First-principles data

With DFT-HSE06, we obtain for tetragonal Tb2O2Te (I4/mmm) a undoped Seebeck coefficient (900 K) of 595 μV/K.